Simulation summary

PBEsol run on NiV2O6 in C2/c, (001) surface, 8.0 Å film finished: net magnetization = 0.22 μB/atom
HSE06 run on Pd₂RhY₃Mg₃ in No. 157 finished: density of electronic states g(E) within roughly 0.4 eV on either side of the Fermi level = 0.581 states/eV per atom
rMS-RPBEl run on ordered RbCl₀.₂I₀.₈ in No. 71 finished: theoretical VBM–CBM gap = 4.82 eV
PBEsol run on CaMg2La in Fm-3m, neutral Ca vacancy, 32-atom cell, from the pure elements finished: formation enthalpy = 1.86 eV
PET-OMat-S (machine-learned potential) run on In₅Rh₂ in No. 12, (1 0 0)-oriented surface, t_film = 13.2 Å finished: γ_surf = 0.81 J m-2
HSE06 run on Hg₂CdSe₃ in No. 9, (0 1 0)-oriented surface, t_film = 6.5 Å finished: theoretical direct gap Eg,dir = 1.628 eV
r2SCAN run on Mg₆Si₂N in No. 225, (1 1 1)-oriented surface, t_film = 14.6 Å finished: density of electronic states g(E) within roughly 0.2 eV on either side of the Fermi level = 0.232 states/eV per atom
TASK run on Zn₄Mg₃Se₇ in No. 160, substitutional Bi impurity at the Se site (site 7 of 7), 1 in every 21 substituted finished: net spin magnetic moment per cell = 1.025 μ_B, maximum local spin moment = 0.382 μ_B